Calculated properties

We ran HSE06 on the Si–Ga complex (SiGe–GaGe) in tetragonal germanium dioxide (ground-state structure at each charge state q) (remark: not checked against measurements) and found that its (0/−) acceptor level above the valence band is 0.34 eV, its ∂(ε(0/-1) − E_VBM)/∂P is -6 meV/GPa and its linear pressure coefficient of E_CBM − ε(0/-1) is 58 meV/GPa.
We ran r²SCAN+rVV10 on F-for-S substitution in suspended single-layer GeS with puckered (phosphorene-like) structure (remark: the same atoms are lower as another defect; such values missed their lab check) and found that its (0/−) acceptor level above the valence band is 1.28 eV, its (0/−) acceptor level below the conduction band is 0.70 eV and its (0/-1) transition level referenced to vacuum is -4.05 eV.
We ran HSE06 on the O–Se complex (O_{i}–Se_{Si}) in diamond cubic silicon in #227 (ground-state structure at each charge state q) and found that its (2+/+) double donor level above the valence band is 0.58 eV, its ∂(ε(+2/+1) − E_VBM)/∂P is -3 meV/GPa and its linear pressure coefficient of E_CBM − ε(+2/+1) is -15 meV/GPa.
We ran r²SCAN+rVV10 on NO on S's site in free-standing monolayer 1T-HfS2 (remark: such values missed their lab check) and found that its (0/−) acceptor level above the valence band is 0.32 eV, its (0/−) acceptor level below the conduction band is 1.31 eV and its (0/-1) transition level referenced to vacuum is -6.39 eV.
When interstitial W in amorphous GeS2 (ground-state site in each structural model, averaged over models) is calculated with r²SCAN (remark: not checked against measurements; a learned potential made the glass; the guest binds to a flaw of the glass in some cells), the (2+/0) transition level above the valence band is 0.08 eV.
We ran HSE06 on Ru_W with adjacent adsorbed H in monolayer 2H-WSe2 without substrate (remark: the same atoms are lower as another defect; such values missed their lab check) and found that its (+/0) donor level above the valence band is 0.76 eV, its (+/0) donor level below the conduction band is 1.31 eV, its (+1/0) transition level referenced to vacuum is -4.71 eV, its (0/−) acceptor level above the valence band is 1.54 eV, its (0/−) acceptor level below the conduction band is 0.54 eV and its (0/-1) transition level referenced to vacuum is -3.94 eV.
We ran DD-RSH-CAM on a Sb-for-Se substitution (SbSe) in rhombohedral bismuth selenide (Wyckoff position 6c, coordinated by 3 Bi at an average distance of 2.85 Å) (remark: spin-orbit coupling matters here, and is left out; a charge may not be stable; an unsure finite-size correction; this method missed its lab check) and found that its (5+/−) transition level above the valence band is 0.24 eV and its (5+/−) transition level below the conduction band is 0.51 eV.
We ran r²SCAN with HSE06 band edges on a Re-for-Al substitution (ReAl) in rhombohedral lanthanum aluminate (remark: spin-orbit coupling matters here, and is left out; less sure for a partly filled d or f shell; r2SCAN misplaces the host's 4f levels; the host's gap may be too narrow) and found that its (+/0) donor level above the valence band is 4.17 eV, its (+/0) donor level below the conduction band is 1.15 eV, its (0/−) acceptor level above the valence band is 4.59 eV, its (0/−) acceptor level below the conduction band is 0.72 eV, its (−/2−) double acceptor level above the valence band is 4.87 eV and its (−/2−) double acceptor level below the conduction band is 0.45 eV.
When a pair of neighbouring O_Te substitutional defects in the same plane of a free-standing 2H-MoTe2 monolayer is calculated with dielectric-dependent range-separated hybrid r²SCAN (remark: the defect holds the carrier little better than the perfect sheet does; such values missed their lab check), the (−/2−) double acceptor level above the valence band is 2.18 eV, the (−/2−) double acceptor level below the conduction band is -0.28 eV and the (-1/-2) transition level referenced to vacuum is -3.22 eV.
We ran DD-r²SCAN on Zn on In's site next to a vacancy of In in bixbyite In2O3 in Ia-3 (on the In site with 6 O neighbours at a mean 2.18 Å and the In site with 6 O neighbours at a mean 2.19 Å, net spin 2 μB at charge 0 and 1 μB at charge -1) and found that its (0/−) acceptor level above the valence band is 2.12 eV and its (0/−) acceptor level below the conduction band is 1.40 eV.
We ran HSE06 on a Re-for-Zr substitution (ReZr) in zircon (ZrSiO4) (remark: spin-orbit coupling matters here, and is left out; less sure for a partly filled d or f shell; a charge may not be stable; the carriers may be the host's own; the host's gap may be too narrow) and found that its (2−/3−) triple acceptor level above the valence band is 6.30 eV and its (2−/3−) triple acceptor level below the conduction band is 0.15 eV.
We ran r²SCAN with HSE06 band edges + a hydrogenic model with r²SCAN's band mass on a Br-for-S substitution (BrS) in zinc-blende cadmium sulfide in #216 (remark: this method missed its lab check) and found that its (+/0) donor level above the valence band is 2.08 eV and its (+/0) donor level below the conduction band is 0.03 eV. When CdS (P63mc) is measured, the defect level below the conduction band is 32.5 meV (for Br, donor) and the defect level below the conduction band is 32.5 meV (for Br, donor, S site).
When P on Si's site next to P on Si's site in α-quartz SiO2 in P3221 (net spin 1 μB at charge -1 and 0 μB at charge -2, in a metastable form at charge -2) is calculated with HSE06 (remark: one charge is never the lowest (negative U); it has rearranged away from the named sites), the (−/2−) double acceptor level above the valence band is 6.47 eV and the (−/2−) double acceptor level below the conduction band is 1.35 eV.
We ran HSE06 on the Ta–La complex (TaHf–LaZr) in ordered Hf0.5Zr0.5O2 in #7 (atomically ordered alloy, global-minimum geometry for each charge state q) (remark: not checked against measurements) and found that its (0/−) acceptor level above the valence band is 4.81 eV, its ∂(ε(0/-1) − E_VBM)/∂P is 11 meV/GPa and its linear pressure coefficient of E_CBM − ε(0/-1) is 0 meV/GPa.
We ran DD-r²SCAN on an Ag-for-In substitution (AgIn) in zinc-blende indium phosphide (ground-state structure at each charge state q) and found that its (−/2−) double acceptor level above the valence band is 0.70 eV, its ∂(ε(-1/-2) − E_VBM)/∂P is 9 meV/GPa and its linear pressure coefficient of E_CBM − ε(-1/-2) is 79 meV/GPa.
When the N interstitial (N_{i}) in zinc-blende ZnS is calculated with G₀W₀@r²SCAN + r²SCAN relaxation energies (remark: a lower state may be missing; the host's gap may be too narrow; not converged with the cell's size; not checked against measurements), the (0/−) acceptor level above the valence band is 2.73 eV.
We ran HSE06 on the O–O complex (O_{i}–O_{i}) in IGZO in #10 (cation-ordered cell, M = 0 μB at charge 0, M = 1 μB at charge -1, metastable structure in charge state 0) (remark: it has rearranged away from the named sites; one charge is never the lowest (negative U); the pair isn't bound at some charges) and found that its (0/−) acceptor level above the valence band is 2.27 eV and its (0/−) acceptor level below the conduction band is 0.75 eV.
We ran DD-r²SCAN on the Ti–F complex (TiSi–FC) in 4H-silicon carbide (ground-state structure at each charge state q) (remark: its two charges lie on unlike sites or axes; not checked against measurements) and found that its (+/0) donor level above the valence band is 2.13 eV, its ∂(ε(+1/0) − E_VBM)/∂P is 15 meV/GPa and its linear pressure coefficient of E_CBM − ε(+1/0) is -12 meV/GPa.
We ran r²SCAN+rVV10 with HSE06 band edges + a hydrogenic model with r²SCAN's band mass on an Au-for-Pb substitution (AuPb) in galena (lead sulfide) in #225 (remark: spin-orbit coupling matters here, and is left out; less sure for a partly filled d or f shell; this method missed its lab check) and found that its (0/−) acceptor level above the valence band is 0.00 eV and its (0/−) acceptor level below the conduction band is 0.80 eV.
We ran DD-PBE0 on r²SCAN geometries on an added W atom in hydrogenated amorphous silicon carbide with 42% H (SiC:H) (ground-state site in each structural model, averaged over models) (remark: not checked against measurements; the glass is a bond-switching model; an electronic state is unsure) and found that its (2+/+) double donor level above the valence band is 0.51 eV and its (+/0) donor level above the valence band is 1.30 eV.
We ran r²SCAN with HSE06 band edges + a hydrogenic model with r²SCAN's band mass on a Be-for-Al substitution (BeAl) in ordered Ga0.875Al0.125As in #216 (ordered alloy) (remark: spin-orbit coupling matters here, and is left out; this method missed its lab check) and found that its (0/−) acceptor level above the valence band is 0.04 eV and its (0/−) acceptor level below the conduction band is 1.45 eV.
We ran DD-RSH-CAM on a Rh-for-Sc substitution (RhSc) in C-type scandium oxide (at the 8a Wyckoff position with 6 O nearest neighbours, average distance 2.12 Å) (remark: less sure for a partly filled d or f shell; the host's gap may be too wide) and found that its (−/2−) double acceptor level above the valence band is 5.08 eV, its (−/2−) double acceptor level below the conduction band is 2.20 eV, its (2−/4−) transition level above the valence band is 6.71 eV and its (2−/4−) transition level below the conduction band is 0.57 eV.
When the W interstitial (W_{i}) in rhombohedral antimony telluride in #166 is calculated with r²SCAN+rVV10 with HSE06 band edges (remark: an unsure finite-size correction; a lower state may be missing; spin-orbit coupling matters here, and is left out; less sure for a partly filled d or f shell; a charge may not be stable; this method missed its lab check), the (2+/0) transition level above the valence band is 0.11 eV and the (2+/0) transition level below the conduction band is 0.33 eV.
When interstitial Ni in monoclinic HfO2 in P21/c (net spin 0 μB at charge +2 and 1 μB at charge +1) is calculated with HSE06, the (2+/+) double donor level above the valence band is 2.70 eV and the (2+/+) double donor level below the conduction band is 3.02 eV.